C8H9N3O3 (space group P21) by r²SCAN+rVV10 => b-axis hole effective mass 2.3 m_0, hole effective mass along a 4.0 m_0
1T-titanium diselenide by r²SCAN+rVV10 => average QTAIM charge of Ti 1.71 e, average QTAIM charge of Se -0.85 e
Mn3PaO6 (space group P1) by r²SCAN+U => Bader volume averaged over Mn sites 9.6 Å³, Bader volume averaged over Pa sites 15.9 Å³, Bader volume averaged over O sites 13.2 Å³
In$_2$Sn$_3$Bi$_2$ (space group Pnnm, No. 58) by r²SCAN+rVV10 => tin 5p band centre (filled states only, Fermi level at zero) -3.03 eV, 6s orbital population per Bi atom (occupied states) 1.8, bismuth 6s band centre (filled states only, Fermi level at zero) -10.78 eV, 6p orbital population per Bi atom (occupied states) 2.9, bismuth 6p band centre (filled states only, Fermi level at zero) -2.76 eV
W$_8$Mo$_2$Fe (space group C2/m, No. 12) by r2SCAN => electronic DOS at the Fermi energy 0.41 per eV per atom
Sr$_2$PdH$_4$ (space group Pnma, No. 62) by r2SCAN => V/N 14.5 Å3/atom
ErICl2 (space group C2/m) by r²SCAN+rVV10 => CB effective mass m$_n$* within the layers 0.87 m_0, DOS effective mass m$_d$* of the conduction band 0.97 m_0, effective conduction band density of states (300 K) 2.4e+19 cm⁻³, ΔE to next CB 0.38 eV, m$_h$* 6.9 m_0, effective mass of holes within the layers 16 m_0
neodymium orthoborate (space group P$\bar{1}$, No. 2) by r2SCAN => DOS effective mass m$_d$* of the conduction band 5.7 m_0, effective conduction band density of states (300 K) 3.4e+20 cm⁻³, ΔE to next CB 0.12 eV, m$_h$* 2.8 m_0, m*$_{DOS}$,h 3.3 m_0, hole effective density of states (Nv) at 300 K 1.5e+20 cm⁻³
LaPuO$_2$Te (space group I4mm, No. 107) by r2SCAN => DOS effective mass m$_d$* of the conduction band 3.4 m_0, effective conduction band density of states (300 K) 1.6e+20 cm⁻³, energy offset of the next same-spin conduction band 0.05 eV, absolute energy difference between the majority- and minority-spin conduction band edges 1.01 eV, m$_h$* 8.0 m_0, m*$_{DOS}$,h 11 m_0
Y$_2$Rh$_4$IrB$_4$ (space group Fmmm, No. 69) by r2SCAN => Y 4d projected DOS at the Fermi level (states/eV per Y atom) 0.62, Rh 4d projected DOS at the Fermi level (states/eV per Rh atom) 0.20, Ir 5d projected DOS at the Fermi level (states/eV per Ir atom) 0.31, B 2p projected DOS at the Fermi level (states/eV per B atom) 0.14
Ti6TaFe5 (space group Immm) by r2SCAN => ρ × λ (worst axis) 14.8 ×10⁻¹⁶ Ω m², current spin polarization -22 %
SrNi$_5$As$_3$ (space group Cmcm, No. 63) by r2SCAN => Bader volume averaged over Sr sites 17.8 Å³, Bader volume averaged over Ni sites 12.3 Å³, Bader volume averaged over As sites 18.3 Å³